First-principles data

According to r2SCAN, Th-segregated Ir(111)/wz-AlN(000-1) coincidence interface, N-terminated (energetically preferred site, 0.77 nm² of interface per solute atom, 4:3 surface cells matched at 30°, mismatch strain of 1% and 1% taken up by AlN) (remark: an idealized interface, with no sites tried inside the AlN) has a shortest Th-N distance from the solute of 2.30 Å, a shortest Th-Ir distance from the solute of 2.73 Å, a shortest Th-Al distance from the solute of 2.78 Å, a Bader charge of the Th solute of 2.05 e and a Voronoi volume of the Th solute of 18.4 Å³.